Formula	Symmetry	Case	Functional	Remark	Highest zone-center phonon [cm⁻¹]
trigonal GeTe2	P-3m1, no. 164	-	WC	without LO-TO splitting	149
hexagonal TaPt6Si4	P-6m2, no. 187	-	PET-OMat-S (machine-learned potential)	without LO-TO splitting	453
orthorhombic V2Ru5Ir	Amm2, no. 38	-	PET-MAD-S 1.6 (machine-learned potential)	without LO-TO splitting	254
monoclinic ordered BeHg2Te0.5Se2.5	Cm, no. 8	-1.5% biaxial strain in the (001) plane	PET-OMAD-S+D3(BJ) (machine-learned potential)	without LO-TO splitting	532
rhombohedral LiLaNBr	R3m, no. 160	-	PET-OMAD-S+D3(BJ) (machine-learned potential)	without LO-TO splitting	592
orthorhombic HfV2S4	Imma, no. 74	-	PBEsol	without LO-TO splitting	394
CsCdAs	P4/nmm	-	PET-MAD-S 1.6 (machine-learned potential)	without LO-TO splitting	163
hexagonal ordered V2Si0.5Sn0.5C	P-6m2, no. 187	-	PET-MAD-S 1.6 (machine-learned potential)	without LO-TO splitting	634
orthorhombic BaCaSnSb2	Cmc2_1, no. 36	on the lattice of BaCaZnSb2	SevenNet-0 (machine-learned potential)	without LO-TO splitting	158
trigonal Ir2Ni	P-3m1, no. 164	-1% uniaxial strain along [11-20]	PBEsol	without LO-TO splitting	268
orthorhombic MgRhZn	Amm2, no. 38	-	HSE06	without LO-TO splitting	329
C40 TaGe2	-	+0.75% shear strain between [0001] and [1-100]	r2SCAN	without LO-TO splitting	250
cubic AlNbO4	F-43m, no. 216	-	r2SCAN	without LO-TO splitting	1042
monoclinic ordered Sn0.25Si0.75	Cm, no. 8	-1.5% biaxial strain in the (001) plane	HSE06	without LO-TO splitting	513
YZrP2	R-3m	-	r2SCAN	without LO-TO splitting	348
monoclinic Lu2Ti2O7	C2/m, no. 12	+3% uniaxial strain along [001]	HSE06	without LO-TO splitting	858
V2GeN	P63/mmc	on the lattice of Ti2GeN	HSE06	without LO-TO splitting	572
tetragonal ZrNi2Cu	I-4m2, no. 119	-	PBEsol	without LO-TO splitting	243
InAl4AsSb4	R3m	-	CHGNet 0.3.0 (machine-learned potential)	without LO-TO splitting	260
SrCuTeF	P4/nmm	-	PBEsol	doubtful: two programs disagree under PBEsol; without LO-TO splitting	270
triclinic LaTeO3F	P-1, no. 2	-0.5% uniaxial strain along [100]	PBEsol	without LO-TO splitting	759
rhombohedral In3Al2N4As	R3m, no. 160	-3% biaxial strain in the (10-10) plane, other dimensions held	r2SCAN	without LO-TO splitting	788
tetragonal Zr5Co	P4/mmm, no. 123	on the lattice of Ti5Co	r2SCAN	without LO-TO splitting	294
AgYPd2	P4/mmm	-	HSEsol	without LO-TO splitting	194
trigonal Ta5W	P-3m1, no. 164	-	EAM (force field)	without LO-TO splitting	164
NbPt	P4/mmm	-	HISS	without LO-TO splitting	201
rhombohedral KNa2Ag3SbP	R3m, no. 160	-	r2SCAN	without LO-TO splitting	313
monoclinic Y2AgF8	C2/m, no. 12	-	PBEsol	without LO-TO splitting	480
cubic ZrAgCu4	F-43m, no. 216	-	MACE-MPA-0 (machine-learned potential)	without LO-TO splitting	285
orthorhombic CoCu	Amm2, no. 38	-	r2SCAN	without LO-TO splitting	275
orthorhombic Sn3Si2Ge	Imm2, no. 44	-1.5% biaxial strain in the (001) plane	LDA	without LO-TO splitting	398
LuAg2GaS4	I-4	-	HSE12s	without LO-TO splitting	358